4H-SiC (P63mc), vacancy of Si next to interstitial F, 4H polytype, charge -1, spin 1, on the hexagonal site of Si, about Cs symmetry by PBEsol on HSE06 geometries (remark: such values missed their lab check; not corrected for spin contamination; values under 150 MHz may be the supercell's) => spin-spin contribution to the zero-field splitting D 1677 MHz, absolute value of the rhombic ZFS parameter E (spin-spin part) 56 MHz
α-quartz silica, pair made of a P dopant on a Si site and a C dopant on an O site, q = +1, S = 1, approximate C1 symmetry by PBEsol on HSE06 geometries (remark: such values missed their lab check; not corrected for spin contamination) => spin-spin contribution to the zero-field splitting D 21167 MHz, absolute value of the rhombic ZFS parameter E (spin-spin part) 210 MHz